First-principles data

Q: What does PET-OMAD-S (machine-learned potential) give for Cu3BrI2 in Imm2, No. 44 (remark: without LO-TO splitting)?
A: The top zone-centre optical mode is 168 cm-1.

Q: What does r2SCAN0 give for C4H9PO4S in Pc, No. 7 (+1% uniaxial strain along [001])?
A: The calculated VBM–CBM gap is 6.38 eV.

Task: estimate the r²SCAN result for Hf2Ti2In in Pmmm, No. 47.
Answer: distance from hafnium to the furthest atom in its first coordination sphere 3.267 Å

Task: estimate the r²SCAN result for Zr4Ti4CuAg3 in Cm, No. 8 (+3% biaxial strain in the (010) plane).
Answer: distance from zirconium to the furthest atom in its first coordination sphere 3.184 Å and out-of-plane strain normal to (010) -3.494 %

Q: What does PET-OMat-S (machine-learned potential) give for Cd5ZnSe5Te in P3, No. 143?
A: The single-crystal elastic constant C44 is 13.77 GPa, the Poisson's ratio from the Hill-averaged bulk and shear moduli is 0.338, the longitudinal acoustic velocity (polycrystalline average) is 3.490 km s⁻¹, the transverse elastic wave velocity in the polycrystal is 1.726 km s⁻¹ and the θD^el is 186.2 K.

Task: estimate the PET-MAD-S 1.6 (machine-learned potential) result for Ni2Pd4Cu3Sn3 in P3m1, No. 156 (at 2 GPa).
Answer: volume 14.5 Å³/atom

Q: What does TM give for HgZr2Mo in P4/mmm, No. 123 (on the lattice of MgZr2Mo)?
A: The density of states within about 0.2 eV of the Fermi energy is 0.830 states/eV per atom and the mean Fermi velocity ⟨vF⟩ is 3.651 10⁵ m/s.

Task: estimate the LDA result for ZrNbSe4 in P2/m, No. 10 (+3% uniaxial strain along [001]).
Answer: calculated VBM–CBM gap 0.00 eV

Q: What does PBEsol+DMFT give for ZrFe2B4 in Immm, No. 71?
A: The calculated VBM–CBM gap is 0.00 eV.

Task: estimate the HSE06 result for MnFeSn in Pnma, No. 62 (-1.2% biaxial strain in the (001) plane).
Answer: density of states within about 0.4 eV of the Fermi energy 0.316 states/eV per atom, electron spin polarization in an energy window around EF -22.50 % and largest atomic spin magnetic moment 3.800 μB

Q: What does PBEsol give for Ta6C in P-31m?
A: The volume is 16.4 Å³/atom.

Task: estimate the r²SCAN result for Sr2TiMoO6 in Fm-3m.
Answer: formation energy from the elements -3.03 eV/atom

Task: estimate the PBEsol result for ordered CdS0.25Se0.5Te0.25 in P-4m2, No. 115 (-1% uniaxial strain along [001]).
Answer: reciprocal of the direction-averaged inverse hole effective mass 0.149 m_e, strain energy Es 0.235 meV per atom and stress along the uniaxial loading direction (positive for tension) -0.229 GPa

Task: estimate the optB88-vdW result for Ta2NbAl5 in I4/mmm.
Answer: calculated VBM–CBM gap 0.00 eV

Task: estimate the SevenNet-l3i5 (machine-learned potential) result for InGa6P4Sb3 in Cm (+1.5% uniaxial strain along [010], other dimensions held).
Answer: strain energy Es 1.661 meV per atom and stress along the uniaxial loading direction (positive for tension) 1.401 GPa

Q: What does PBEsol give for ordered In0.25Ga0.75N in R3m, No. 160 (on the lattice of InAl3N4)?
A: The B0 is 217 GPa.

Task: estimate the PET-OMAD-S (machine-learned potential) result for BaAu2HfSe4 in I222 (on the lattice of BaAg2HfSe4).
Answer: B0 37 GPa

Q: What does AK13 give for Au2ZnSnS4 in I-42m, No. 121 (on the lattice of Ag2ZnSnS4)?
A: The E_onset (α = 10 μm⁻¹) is 1.529 eV, the R at 589 nm is 23.45 %, the refractive index at 589 nm is 2.565, the Im(ñ) at 589 nm is 0.833, the refractive index at 193 nm is 2.299 and the Im(ñ) at 193 nm is 1.091.

Task: estimate the r2SCAN+rVV10 result for NbPtSe2Te2 in P-3m1, No. 164.
Answer: density of states within about 0.2 eV of the Fermi energy 0.401 states/eV per atom, GH 25.82 GPa, Young's modulus (Voigt–Reuss–Hill average) 63.72 GPa, single-crystal elastic constant C11 135.0 GPa, single-crystal elastic constant C12 38.52 GPa and single-crystal elastic constant C13 20.98 GPa

Q: What does HSE06 give for Ti3Si5C8 in P3m1 (-2% biaxial strain in the (11-20) plane)?
A: The calculated minimum direct energy gap is 1.549 eV, the strain energy Es is 12.64 meV per atom and the direction-averaged in-plane stress σip (positive for tension) is -8.872 GPa.

Task: estimate the PBEsol+DMFT result for chromium diarsenide in Pnn2, No. 34.
Answer: max. long-lived d moment (PM state) 2.639 μB and maximum instantaneous local moment of a d shell 3.011 μB

Task: estimate the MS2 result for Nb3B4 in Immm, No. 71 (+2.4% biaxial strain in the (010) plane).
Answer: density of states within about 0.2 eV of the Fermi energy 0.294 states/eV per atom

Q: What does r²SCAN give for Hf2PtNiGe2 in R3m, No. 160?
A: The single-crystal elastic constant C13 is 101.5 GPa, the single-crystal elastic constant C33 is 283.2 GPa, the single-crystal elastic constant C44 is 74.46 GPa, the Poisson's ratio from the Hill-averaged bulk and shear moduli is 0.293, the longitudinal acoustic velocity (polycrystalline average) is 4.737 km s⁻¹ and the transverse elastic wave velocity in the polycrystal is 2.563 km s⁻¹.

Task: estimate the PBEsol result for CePtZn2 in Cmcm, No. 63.
Answer: formation energy from the elements -0.63 eV/atom

Task: estimate the r²SCAN result for CuZr in Cm, No. 8 (-4.5% uniaxial strain along [001], other dimensions held).
Answer: mean distance to the closest neighbouring atom 2.595 Å, shortest Zr–neighbor distance in the first coordination shell 2.588 Å and distance from zirconium to the furthest atom in its first coordination sphere 3.355 Å

Task: estimate the WC result for AlIn in Amm2.
Answer: density of states within about 0.4 eV of the Fermi energy 0.462 states/eV per atom

Q: What does HISS give for Sr2FeCuO4 in C2/m, No. 12 (at 4.5 GPa)?
A: The volume is 14.1 Å³/atom.

Task: estimate the OFR2 result for Y4AuZn in P4/mmm.
Answer: calculated VBM–CBM gap 0.00 eV

Task: estimate the r²SCAN result for RhNiCuIn2 in P3m1 (at 3 GPa).
Answer: density of states within about 0.2 eV of the Fermi energy 0.511 states/eV per atom

Q: What does HSE06 give for AgAuNiIn in P3m1, No. 156?
A: The calculated VBM–CBM gap is 0.00 eV.

Task: estimate the PBEsol result for BaLaNO in R3m, No. 160.
Answer: reciprocal of the direction-averaged inverse hole effective mass 1.068 m_e

Task: estimate the r2SCAN+D3(BJ) result for CdPO2F in P21/m, No. 11.
Answer: reciprocal of the direction-averaged inverse hole effective mass 1.448 m_e